Simulation summary

Cu2HgO4 (Pbcm)
functional: r²SCAN
formation energy per atom: -0.53 eV/atom